r2SCAN predicts that Zr6MnBi2 [P-62m] has a heat of formation of -0.34 eV per atom.

an independent-particle absorption spectrum (r²SCAN+rVV10, shifted to G0W0's gap) gives β-NaFeO2-type LiGaS2 (gap: G0W0, wavelength: 589, thickness: 500) a theoretical optical absorption edge minus bandgap of 0.05 eV, a refractive index at a wavelength of 589 nm of 2.15 and a Δn(589 nm) of 0.016.

r²SCAN+rVV10 gives Cs2MnF6 [Fm-3m] a density of 4.22 g/cm^3, an energy relative to the most stable decomposition products of -58 meV per atom and a cohesive energy (E_coh) of 4.21 eV per atom. In experiments on it, the density is 4.068 g/cm³ (K2PtCl6 type, X-ray density).

r2SCAN gives Na11Pd2Au7 [C2/m] a heat of formation of -0.28 eV per atom.

r²SCAN+rVV10 predicts that Y2ZnO2Cl4 [P-4m2] has a rigidity modulus of 24 GPa and a Young's modulus of 60 GPa.

r2SCAN gives Li4CoO4 [Cmcm] a density of 2.89 g/cm^3, an energy relative to the most stable decomposition products of 54 meV per atom and a cohesive energy (E_coh) of 4.26 eV per atom.

r2SCAN predicts that Lu3MgC [Pm-3m] has a largest local moment of 0.19 μB, a magnetic polarization J of 0.10 T, an absolute DOS spin polarization at E_F of 35 % and an energy advantage of parallel spin alignment over the best alternative arrangement of 30 meV per magnetic atom.

PBE predicts that CuNbRe2S4 [P-1] has a heat of formation of -0.56 eV per atom.

PBE gives Gd4O3N2 [Cm] a theoretical smallest valence-to-conduction band separation at the same k-point of 1.41 eV.

r²SCAN+rVV10 gives NaSr2Cu3As3 [P-62m] a rigidity modulus of 35.2 GPa and a Young's modulus of 88.9 GPa.

PBE gives YCrV2O6 [C2/c] a heat of formation of -2.44 eV per atom.

r²SCAN+rVV10 gives Ag2BiTeI3 [Pm] a density of 6.36 g/cm^3, an energy relative to the most stable decomposition products of 13 meV per atom and a cohesive energy (E_coh) of 2.57 eV per atom.